Calculated properties

Calculations on a Zn atom (bonded to 3 O; 3.20 Å from the defect) at interstitial H (charge -1; as H on metal; nearest metals In at 1.8 Å, Zn at 2.0 Å, Zn at 2.5 Å, Ga at 3.2 Å and Zn at 3.2 Å) in melt-quenched amorphous InGaZnO4 (quench rate 270 K/ps) with r2SCAN (remark: not checked against measurements; a learned potential made the glass; usually not the lowest form at this charge; includes a lasting rearrangement of the glass; without the cell's charged background, about 0.2 eV higher per unit of positive charge; with the core hole its sign may differ) yield a ΔEB(Zn 1s, initial state) with respect to the pristine-film Zn average of 0.61 eV and a ΔEB(Zn 1s, initial state) with respect to the same site in the defect-free cell of -0.09 eV.

Calculations on a Zn atom (bonded to 3 O and 1 H; to 4 O without the defect; 1.95 Å from the defect) at an O vacancy holding one H (charge -1; as H on metal; the missing O was bonded to 1 Ga and 3 Zn; nearest metals Ga at 1.8 Å, Zn at 1.9 Å, Zn at 2.2 Å, Zn at 2.6 Å and Zn at 3.3 Å) in In-Ga-Zn oxide (amorphous, 1:3:6 metal atomic ratio) with r2SCAN (remark: not checked against measurements; a learned potential made the glass; metals trap two of the electrons, and in HSE06 such forms are almost never as stable as charge +1; without the cell's charged background, about 0.2 eV higher per unit of positive charge; with the core hole its sign may differ) yield a ΔEB(Zn 1s, initial state) with respect to the pristine-film Zn average of 0.66 eV and a ΔEB(Zn 1s, initial state) with respect to the same site in the defect-free cell of 0.77 eV.

With r2SCAN, we obtain for a Zn atom (bonded to 4 O; to 5 O without the defect; 3.85 Å from the defect) at an O vacancy holding one H (charge -1; as H on metal; the missing O was bonded to 2 In and 2 Zn; nearest metals In at 2.2 Å, In at 2.2 Å, Zn at 2.5 Å, Zn at 2.9 Å and Zn at 3.0 Å) in In-Ga-Zn oxide (amorphous, 2:1:2 metal atomic ratio) (remark: not checked against measurements; a learned potential made the glass; it may ionize in a larger cell; metals trap two of the electrons, and in HSE06 such forms are almost never as stable as charge +1; includes a lasting rearrangement of the glass; without the cell's charged background, about 0.2 eV higher per unit of positive charge; with the core hole its sign may differ) a ΔEB(Zn 1s, initial state) with respect to the pristine-film Zn average of 0.48 eV and a ΔEB(Zn 1s, initial state) with respect to the same site in the defect-free cell of 0.23 eV.

Calculations on a Zn atom (bonded to 3 O and 1 H; to 4 O without the defect; 1.96 Å from the defect) at an O vacancy holding two H (charge 0; as two H on metals; the missing O was bonded to 1 Ga and 2 Zn; nearest metals Zn at 1.8 Å, Zn at 1.9 Å, Ga at 2.4 Å, Zn at 3.3 Å and Ga at 3.3 Å) in In-Ga-Zn oxide (amorphous, 1:1:4 metal atomic ratio) with r2SCAN (remark: not checked against measurements; a learned potential made the glass; with the core hole its sign may differ) yield a ΔEB(Zn 1s, initial state) with respect to the pristine-film Zn average of 0.67 eV and a ΔEB(Zn 1s, initial state) with respect to the same site in the defect-free cell of 0.76 eV.

With r2SCAN, we obtain for a Zn atom (bonded to 3 O; to 4 O without the defect; 3.52 Å from the defect) at an O vacancy holding one H (charge -1; as H on metal; the missing O was bonded to 1 In and 3 Zn; nearest metals Zn at 1.9 Å, Zn at 2.0 Å, Zn at 2.1 Å, In at 2.1 Å and Zn at 3.0 Å) in amorphous indium zinc oxide with an atomic In:Zn ratio of 1:3 (remark: not checked against measurements; a learned potential made the glass; it may ionize in a larger cell; metals trap two of the electrons, and in HSE06 such forms are almost never as stable as charge +1; without the cell's charged background, about 0.2 eV higher per unit of positive charge; with the core hole its sign may differ) a ΔEB(Zn 1s, initial state) with respect to the pristine-film Zn average of 0.65 eV and a ΔEB(Zn 1s, initial state) with respect to the same site in the defect-free cell of 0.06 eV.

Calculations on a Zn atom (bonded to 4 O; 3.07 Å from the defect) at interstitial H (charge -1; as a hydroxyl; nearest metals Ga at 2.5 Å, Ga at 2.6 Å, In at 2.8 Å, Ga at 3.1 Å and Ga at 3.1 Å) in amorphous In-Ga-Zn oxide (In:Ga:Zn = 2:1:1) with r2SCAN (remark: not checked against measurements; a learned potential made the glass; it may ionize in a larger cell; metals trap two of the electrons, and in HSE06 such forms are almost never as stable as charge +1; includes a lasting rearrangement of the glass; without the cell's charged background, about 0.2 eV higher per unit of positive charge; with the core hole its sign may differ) yield a ΔEB(Zn 1s, initial state) with respect to the pristine-film Zn average of -0.11 eV and a ΔEB(Zn 1s, initial state) with respect to the same site in the defect-free cell of 0.02 eV.

With r2SCAN, we obtain for a Zn atom (bonded to 3 O; to 4 O without the defect; 1.71 Å from the defect) at an O vacancy (charge 0; the missing O was bonded to 1 Ga and 2 Zn; nearest metals Ga at 1.6 Å, Zn at 1.6 Å, Zn at 1.7 Å, Zn at 3.2 Å and Ga at 3.3 Å) in amorphous Ga-Zn oxide (Ga:Zn = 1:5) (remark: not checked against measurements; a learned potential made the glass; with the core hole its sign may differ) a ΔEB(Zn 1s, initial state) with respect to the pristine-film Zn average of 0.66 eV and a ΔEB(Zn 1s, initial state) with respect to the same site in the defect-free cell of 1.08 eV.

With r2SCAN, we obtain for a Zn atom (bonded to 4 O; 3.59 Å from the defect) at an O vacancy (charge 0; the missing O was bonded to 3 Ga; nearest metals Ga at 1.4 Å, Ga at 1.6 Å, Ga at 3.3 Å, Zn at 3.3 Å and Zn at 3.3 Å) in In-Ga-Zn oxide (amorphous, 1:3:2 metal atomic ratio) (remark: not checked against measurements; a learned potential made the glass; with the core hole its sign may differ) a ΔEB(Zn 1s, initial state) with respect to the pristine-film Zn average of -0.18 eV and a ΔEB(Zn 1s, initial state) with respect to the same site in the defect-free cell of -0.14 eV.

With r2SCAN, we obtain for a Zn atom (with a share of the trapped electrons; neighbours O at 1.82, 1.87 and 1.90 Å; nearest metal Zn at 2.89 Å; 3.33 Å from the defect) at an O vacancy (charge 0; the missing O was bonded to 3 In and 1 Zn; nearest metals Zn at 1.8 Å, In at 2.0 Å, In at 2.5 Å, In at 2.7 Å and Zn at 2.8 Å) in amorphous indium zinc oxide with an atomic In:Zn ratio of 1:1 (remark: not checked against measurements; a learned potential made the glass; with the core hole its sign may differ) a ΔEB(Zn 1s, initial state) with respect to the pristine-film Zn average of 0.63 eV and a ΔEB(Zn 1s, initial state) with respect to the same site in the defect-free cell of 0.29 eV.

With r2SCAN, we obtain for a Zn atom (neighbours O at 1.91, 1.94 and 2.03 Å; H at 1.64 Å; nearest metal Zn at 2.99 Å; 1.64 Å from the defect) at an O vacancy holding one H (charge -1; as H on metal; the missing O was bonded to 2 Ga and 2 Zn; nearest metals Ga at 1.3 Å, Zn at 1.8 Å, Zn at 2.1 Å, Zn at 3.2 Å and Zn at 3.4 Å) in amorphous gallium zinc oxide with an atomic Ga:Zn ratio of 1:1 (remark: not checked against measurements; a learned potential made the glass; metals trap two of the electrons, and in HSE06 such forms are almost never as stable as charge +1; without the cell's charged background, about 0.2 eV higher per unit of positive charge; with the core hole its sign may differ) a ΔEB(Zn 1s, initial state) with respect to the pristine-film Zn average of -0.10 eV and a ΔEB(Zn 1s, initial state) with respect to the same site in the defect-free cell of 0.45 eV.

With r2SCAN, we obtain for a Zn atom (neighbours O at 1.89, 1.96 and 1.99 Å; H at 1.76 Å; nearest metal Zn at 2.86 Å; 1.76 Å from the defect) at an O vacancy holding one H (charge +1; as H on metal; the missing O was bonded to 1 In and 2 Zn; nearest metals Zn at 1.9 Å, In at 2.0 Å, Zn at 2.0 Å, In at 3.2 Å and Zn at 3.3 Å) in amorphous indium zinc oxide with an atomic In:Zn ratio of 1:2 (remark: not checked against measurements; a learned potential made the glass; without the cell's charged background, about 0.2 eV higher per unit of positive charge; with the core hole its sign may differ) a ΔEB(Zn 1s, initial state) with respect to the pristine-film Zn average of 0.65 eV and a ΔEB(Zn 1s, initial state) with respect to the same site in the defect-free cell of 0.97 eV.

Calculations on a Zn atom (bonded to 5 O; 3.70 Å from the defect) at an O vacancy holding one H (charge -1; as H on metal; the missing O was bonded to 1 In and 2 Zn; nearest metals Zn at 1.6 Å, Zn at 1.9 Å, In at 2.0 Å, Zn at 3.0 Å and Zn at 3.1 Å) in In-Ga-Zn oxide (amorphous, 1:1:2 metal atomic ratio) with r2SCAN (remark: not checked against measurements; a learned potential made the glass; it may ionize in a larger cell; metals trap two of the electrons, and in HSE06 such forms are almost never as stable as charge +1; without the cell's charged background, about 0.2 eV higher per unit of positive charge; with the core hole its sign may differ) yield a ΔEB(Zn 1s, initial state) with respect to the pristine-film Zn average of 0.25 eV and a ΔEB(Zn 1s, initial state) with respect to the same site in the defect-free cell of -0.08 eV.